r2SCAN meta-GGA gives Hf8C3P2N3 (P-3m1) a number of electrons in occupied 5d states per Hf atom of 2.7, a centre of gravity of the occupied Hf 5d states with respect to the Fermi energy of -3.94 eV, a number of electrons in occupied 2p states per C atom of 3.4, a centre of gravity of the occupied C 2p states with respect to the Fermi energy of -3.35 eV, a number of electrons in occupied 3p states per P atom of 3.8 and a centre of gravity of the occupied P 3p states with respect to the Fermi energy of -3.65 eV.
r2SCAN meta-GGA gives PdIn3 (Cmcm) (remark: metallic, and in good metals electrons carry most of the heat) a Pugh ratio (K/G) of 2.97, a longitudinal speed of sound of 3.53 km s⁻¹, a transverse elastic wave velocity vt of 1.70 km s⁻¹, a mean sound velocity vm of 1.91 km s⁻¹, a θD of 204 K and a minimum lattice contribution to the thermal conductivity of 0.50 W m-1 K-1.
r2SCAN+rVV10 predicts that RbI2Br (Pnma, No. 62) has a number of electrons in occupied 4p states per Rb atom of 6.0, a normalized first moment of the occupied Rb 4p projected density of states about the VBM of -9.74 eV, a number of electrons in occupied 5p states per I atom of 5.1, a normalized first moment of the occupied I 5p projected density of states about the VBM of -1.58 eV, a number of electrons in occupied 4p states per Br atom of 5.6 and a normalized first moment of the occupied Br 4p projected density of states about the VBM of -1.35 eV.
r2SCAN meta-GGA predicts that MoTa3Zr2 (R-3m, No. 166) has an absorption cross section per unit volume of a small sphere in water from 400 to 700 nm of 10 μm²/μm³ and an absorption cross section per unit volume of a small sphere in water from 700 to 1350 nm of 4.5 μm²/μm³.
r2SCAN meta-GGA predicts that ZnNi4Y (F-43m, No. 216) has a ⟨q_Bader⟩(Y) of 1.61 e, a ⟨q_Bader⟩(Ni) of -0.43 e and a ⟨q_Bader⟩(Zn) of 0.11 e.
r2SCAN meta-GGA predicts that Ru3TiO8 (Immm, No. 71) has a maximum sphere-projected spin moment of 1.03 Bohr magnetons.
r2SCAN meta-GGA predicts that Ir8ScY3 (R3m, No. 160) has an interband ε2 averaged over 800–2500 nm of 62.
r2SCAN+rVV10 predicts that Pa2LiK3S6 (C2/m, No. 12) has an E_hull of 8 meV/atom, an energy of cohesion of 4.83 eV/atom, a density ρ of 4.13 g/cm³ and a SOC-corrected formation energy of -1.778 eV/atom.